First-principles data

PtSnTe4 [P2/m], neutral Sn-on-Pt antisite (Sn(Pt)), 24 atoms/cell; optB88-vdW; density of states within about 0.4 eV of the Fermi level: 0.466 states/eV per atom
Ir3CrSi4 [R3]; r2SCAN; density of states within about 0.4 eV of the Fermi level: 0.469 states/eV per atom; spin polarisation near the Fermi level: 12.79 %; largest spin moment on one atom: 0.593 μB
NiPdSi2 [Pmn21], neutral Si-on-Ni antisite (Si(Ni)), 32 atoms/cell; PBEsol; density of states within about 0.4 eV of the Fermi level: 0.347 states/eV per atom
ordered Hf0.75Zr0.25N [Cm], neutral Hf-site vacancy (V(Hf)) (site 1 of 2), 40 atoms/cell; LDA; density of states within about 0.4 eV of the Fermi level: 0.269 states/eV per atom
Si2CGe [P-4m2], B on the C site (B(C)), dopant: B, 25%; GFN1-xTB (tight binding); density of states within about 0.4 eV of the Fermi level: 0.286 states/eV per atom
rock-salt YAs [Fm-3m]; WC; density of states within about 0.4 eV of the Fermi level: 0.116 states/eV per atom
ThSiS [I4/mmm]; r2SCAN (remark: doubtful); density of states within about 0.4 eV of the Fermi level: 0.173 states/eV per atom
V2AlC MAX phase [P63/mmc], N substituting for C, 1 in 8; PBEsol; density of states within about 0.4 eV of the Fermi level: 0.551 states/eV per atom
HfPtSe3Te [P3m1], under -1% of biaxial strain in the (0001) plane; PBE+D3(BJ); density of states within about 0.4 eV of the Fermi level: 0.235 states/eV per atom
Pd5Sr [P6/mmm], neutral O interstitial (O(i)), 36 atoms/cell; vdW-DF-cx; density of states within about 0.4 eV of the Fermi level: 0.817 states/eV per atom
Nb2Ta2C3 [R3m], Mo on the Nb site (Mo(Nb)) (3-fold site), 1-in-8 replacement; LDA; density of states within about 0.4 eV of the Fermi level: 0.402 states/eV per atom
ordered SnCdS0.5Se1.5 [Pm], Ga on the Cd site (Ga(Cd)) (next to 6 Se), dopant: Ga, 25%; LDA+SOC; density of states within about 0.4 eV of the Fermi level: 0.198 states/eV per atom